Computed values

Compound & Symmetry & Case & Functional & Remark & Hole mass (harmonic mean over directions) [m_e] \\
\hline
MoSSe & R3m, rhombohedral & two-dimensional (2D) nanosheet, N = 4 layers & LDA & - & 0.997 \\
InSbGeTe4 & R3m, rhombohedral & - & r2SCAN+rVV10 & doubtful: the gap is so narrow that the bands may be inverted & 0.271 \\